With PBE0-D3(BJ) on a saddle from the learned potential OrbMol-v2, we obtain for the gas-phase ligand exchange SiHCl3 + Zn(C2H5)2 → SiCl3CH2CH3 + ZnH(C2H5) (remark: not checked against measurements; DFT didn't confirm this saddle) an electronic energy of the singlet transition state relative to the separated reactants of 260.1 kJ/mol. Calculations on NbCl<sub>5</sub> + Al(N(CH<sub>3</sub>)<sub>2</sub>)3 → Nb(N(CH<sub>3</sub>)<sub>2</sub>)Cl<sub>4</sub> + Al(N(CH<sub>3</sub>)<sub>2</sub>)2Cl (ligand exchange, gas phase) with PW6B95-D3(BJ) on a saddle from the learned potential OrbMol-v2 (remark: not checked against measurements; DFT didn't confirm this saddle) yield a TS electronic energy relative to the isolated reactants (singlet surface, step 2 of 2) of -98.9 kJ/mol. Calculations on the gas-phase ligand exchange IrCp(CO)2 + Al(CH3)3 → Ir(CH3)(CO)2 + Al(CH3)2Cp with ωB97M-V on a saddle from the learned potential OrbMol-v2 (remark: not checked against measurements; DFT didn't confirm this saddle) yield a TS electronic energy relative to the isolated reactants (singlet surface, step 2 of 2) of 5.6 kJ/mol. Calculations on the gas-phase ligand exchange RuCp2 + Al(CH3)3 → Ru(CH3)Cp + Al(CH3)2Cp with PW6B95-D3(BJ) on a saddle from the learned potential OrbMol-v2 (remark: not checked against measurements; DFT didn't confirm this saddle) yield a TS electronic energy relative to the isolated reactants (singlet surface, step 1 of 2) of 127.1 kJ/mol. With PW6B95-D3(BJ) on a saddle from the learned potential OrbMol-v2, we obtain for the gas-phase ligand exchange NbF5 + SiH3N(CH3)2 → Nb(N(CH3)2)F4 + SiH3F (remark: not checked against measurements; DFT didn't confirm this saddle) an electronic energy of the singlet transition state relative to the separated reactants of -27.4 kJ/mol. With PBE0-D3(BJ) on a saddle from the learned potential OrbMol-v2, we obtain for the gas-phase silylation CoCp(CO)2 + SiH4 → Co(SiH3)(CO)2 + CpH (remark: not checked against measurements; DFT didn't confirm this saddle) an electronic energy of the singlet transition state relative to the separated reactants of 183.2 kJ/mol. With PW6B95-D3(BJ) on a saddle from the learned potential OrbMol-v2, we obtain for the vapor-phase conversion of RhF<sub>6</sub> and SiH<sub>2</sub>Cl<sub>2</sub> into RhClF<sub>5</sub> and SiH<sub>2</sub>ClF by exchange of ligands (remark: not checked against measurements; DFT didn't confirm this saddle) a transition-state electronic energy relative to the separated reactants (quartet path) of -37.4 kJ/mol. With ωB97M-V on a saddle from the learned potential OrbMol-v2, we obtain for the gas-phase insertion reaction of SiF<sub>2</sub> with ScCl<sub>3</sub> giving Sc(SiClF<sub>2</sub>)Cl<sub>2</sub> (remark: not checked against measurements; DFT didn't confirm this saddle) a TS electronic energy relative to the isolated reactants (singlet surface, step 2 of 2) of -93.2 kJ/mol. With ωB97M-V on a saddle from the learned potential OrbMol-v2, we obtain for the gas-phase ligand exchange Rh(Me-amd)(CO)2 + AlH3 → RhH(CO)2 + AlH2(Me-amd) (Me-amd: N,N'-dimethylacetamidinate) (remark: not checked against measurements; DFT didn't confirm this saddle) a TS electronic energy relative to the isolated reactants (singlet surface, step 2 of 2) of -178.3 kJ/mol. With r²SCAN-D4 on a saddle from the learned potential OrbMol-v2, we obtain for the gas-phase silylation MoF6 + SiH4 → Mo(SiH3)F5 + HF (remark: not checked against measurements; DFT didn't confirm this saddle) an electronic energy of the singlet transition state relative to the separated reactants of 168.8 kJ/mol. Calculations on the formation of RuH(NH2)Cl4 from RuCl4 and NH3 by gas-phase oxidative addition with ωB97M-V on a saddle from the learned potential OrbMol-v2 (remark: not checked against measurements; DFT didn't confirm this saddle; a ground state's spin is unsure) yield a transition-state electronic energy relative to the separated reactants (triplet path) of 226.5 kJ/mol. Calculations on the gas-phase ligand exchange Ru(dmpd)2 + AlH3 → RuH(dmpd) + AlH2(dmpd) (dmpd: 2,4-dimethylpentadienyl) with PW6B95-D3(BJ) on a saddle from the learned potential OrbMol-v2 (remark: not checked against measurements; DFT didn't confirm this saddle) yield a TS electronic energy relative to the isolated reactants (singlet surface, step 2 of 2) of -83.3 kJ/mol. Calculations on the gas-phase insertion reaction of SiCl<sub>2</sub> with Zn(CH<sub>3</sub>)<sub>2</sub> giving Zn(SiCl<sub>2</sub>CH<sub>3</sub>)(CH<sub>3</sub>) with ωB97M-V on a saddle from the learned potential OrbMol-v2 (remark: not checked against measurements; DFT didn't confirm this saddle) yield an electronic energy of the singlet transition state relative to the separated reactants of -14.7 kJ/mol. With r²SCAN-D4 on a saddle from the learned potential OrbMol-v2, we obtain for the gas-phase insertion reaction of SiH<sub>2</sub> with IrH(CO)<sub>4</sub> giving Ir(SiH<sub>3</sub>)(CO)<sub>4</sub> (remark: not checked against measurements; DFT didn't confirm this saddle) an electronic energy of the singlet transition state relative to the separated reactants of -24.6 kJ/mol. Calculations on the gas-phase abstraction PtF6 + H → PtF5 + HF with ωB97M-V on a saddle from the learned potential OrbMol-v2 (remark: not checked against measurements; DFT didn't confirm this saddle; strong spin-orbit coupling is left out) yield a TS electronic energy relative to isolated reactants (doublet surface) of 4.2 kJ/mol. With r²SCAN-D4 on a saddle from the learned potential OrbMol-v2, we obtain for the gas-phase addition reaction of RuOF<sub>4</sub> with BH<sub>3</sub> giving RuH(BH<sub>2</sub>O)F<sub>4</sub> (remark: not checked against measurements; DFT didn't confirm this saddle) a TS electronic energy relative to the isolated reactants (singlet surface, step 1 of 2) of -11.3 kJ/mol and a TS electronic energy relative to the isolated reactants (singlet surface, step 2 of 2) of -42.1 kJ/mol.